{"formula": "ZrO2 (Pca2₁)", "case": "(011) thin film, 0% biaxial misfit strain, collective polarization reversal with the roles of the polar and spacer layers interchanged", "xc": "DFT-r2SCAN", "remark": "the same calculation in r2SCAN+rVV10 missed its lab check; real films switch at far lower fields", "intrinsic coercive field from the path's steepest slope (forward) [MV/cm]": 9.7, "intrinsic coercive field from the path's steepest slope (backward) [MV/cm]": 9.7}
{"formula": "IrCl(CO)3 adsorbed on Si-terminated IrSi(011) (axes b < a < c) precovered with 3.8 N(CH3)2 per nm²", "case": "1.57 nm² surface supercell", "xc": "r²SCAN+rVV10//rev-vdW-DF2", "remark": "the same calculation in rev-vdW-DF2 missed its lab check on clean surfaces; it may split as it lands; an adsorbed state may be short-lived; it binds differently on the clean surface", "change in adsorption energy from the clean surface (positive if weaker) [eV]": 0.56}
{"formula": "Ir(CH2CHCH2)3* dissociation into Ir(CH2CHCH2)2* and CH2CHCH2* on O-precovered Ir(211) (7.7 O/nm²)", "case": "1.82 nm² surface supercell", "xc": "harmonic transition-state theory on optB88-vdW//rev-vdW-DF2", "remark": "the same calculation in rev-vdW-DF2 missed its lab check on clean surfaces' barriers; may be too fast, as any rise to the separated fragments isn't counted", "log10 of the forward rate constant in s⁻¹ (200 °C)": 1.6, "log10 of the forward rate constant in s⁻¹ (300 °C)": 3.5, "log10 of the forward rate constant in s⁻¹ (400 °C)": 4.8, "log10 of the reaction probability per collision from the gas (300 °C, if the layer doesn't block it)": 0.0}
{"formula": "SiMe3Cl adsorbed on bare diamond(100), with symmetric dimers (2×1)", "case": "associative (non-dissociative) adsorption at 0.99 nm⁻²", "xc": "r²SCAN+rVV10", "remark": "a lower magnetic state wasn't used; at best metastable, as a reacted form is lower in r2SCAN+rVV10", "deformation energy of the surface [eV]": 0.00, "deformation energy of the adsorbate [eV]": 0.00, "interaction energy of the deformed adsorbate and surface [eV]": -0.46, "nonlocal dispersion term of the adsorption energy [eV]": -0.36}